Calculated properties

ClFLi2 (P4/mmm) | LAK | volume: 12.7 Å³/atom
rocksalt strontium sulfide (Fm-3m) | PET-OMAD-S (machine-learned potential) | Poisson's ratio (Hill average): 0.241 | longitudinal speed of sound in a polycrystal: 5.023 km/s | transverse speed of sound in a polycrystal: 2.934 km/s | elastic Debye temperature: 324.5 K
C2WZr (P-6m2) | PET-OMAD-S (machine-learned potential) | bulk modulus: 282 GPa
TiRhAl2 (P3m1) | PET-MAD-S 1.6 (machine-learned potential) (remark: without LO-TO splitting) | top optical phonon: 348 cm-1
N2NbV (P-6m2) | PBEsol | energy of formation: -1.32 eV/atom
cubic zinc selenide, biaxially strained by +0.75% in the (001) plane | PET-MAD-S 1.6 (machine-learned potential) | energy relative to the unstrained cell: 0.707 meV/atom | mean in-plane stress, positive in tension: 0.627 GPa
rocksalt strontium telluride, biaxially strained by +0.8% in the (001) plane | PET-OMat-S (machine-learned potential) | volume: 38.5 Å³/atom
MoN2Ta (Imm2) | r2SCAN | volume: 10.4 Å³/atom